compound & symmetry & theory & remark & E_f [eV per atom] \\
\hline
W2HfN & P4/nmm, No. 129 & MACE-MPA-0 (machine-learned potential) & - & -0.8 \\
CuPt5 & P-62m, No. 189 & PBEsol & - & 0.0 \\
Al2In2PSb3 & P3m1, No. 156 & BLYP & - & -0.3 \\
TiSi3O8 & P-4, No. 81 & PBEsol & - & -2.9 \\
ZnBa2O2I2 & C2/m, No. 12 & r2SCAN & - & -2.3 \\
Ga2In2TeS3Se2 & P1 & r2SCAN & - & -0.7 \\
PbSi4C2Ge3 & Imm2, No. 44 & rMS-RPBEl & - & 0.3 \\
SrMg4O5 & C2/m & LDA & doubtful: it includes the strain energy of another functional's geometry & -3.0 \\
AgCs2I & P4/mmm, No. 123 & HSE06 & - & -0.8 \\
Ga2AsPSe6Te2 & P1, No. 1 & LDA & doubtful: it includes the strain energy of another functional's geometry & -0.1 \\
Ti6Zr3C2N & C2/m, No. 12 & r2SCAN & - & -0.7 \\
AlGa2CuLa & Imm2, No. 44 & optB88-vdW & doubtful: it includes the strain energy of another functional's geometry & -0.5 \\
Ga2ZnPtBa & I-4m2, No. 119 & r2SCAN+SOC & - & -0.6 \\
Ru2MoTi3 & Cmmm, No. 65 & revTPSS & doubtful: it includes the strain energy of another functional's geometry & -0.5 \\
Hg2Ag2P2Se7S & P1, No. 1 & PBEsol+D3(BJ) & doubtful: it includes the strain energy of another functional's geometry & -0.1 \\
CoNiGa2 & P4/mmm & LDA & - & -0.3 \\